Simulation summary

C (Fd-3m), vacancy of C next to interstitial H, charge -1, spin 1, about C3v symmetry, nucleus: C with 4 C at 1.49 to 1.55 Å, 1.49 Å from the atom with the most spin, mean of 3 alike by r²SCAN on HSE06 geometries (remark: in a test radical the isotropic part was over 25% off the all-electron value) => carbon-13 contact hyperfine coupling -10.3 MHz, anisotropic ¹³C HFC A_aniso (A∥ = A_iso + 2A_aniso) 0.67 MHz
4H-silicon carbide, B_Si–B_Si center, 4H polytype, charge -1, spin 1/2, on the hexagonal site of Si and the hexagonal site of Si, about C1 symmetry, nucleus: C with 1 B at 1.79 Å and 3 Si at 1.88 to 1.89 Å, 2.72 Å from the atom with the most spin by r²SCAN on HSE06 geometries (remark: in a test radical the isotropic part was over 25% off the all-electron value) => carbon-13 contact hyperfine coupling 48.1 MHz, anisotropic ¹³C HFC A_aniso (A∥ = A_iso + 2A_aniso) 8.24 MHz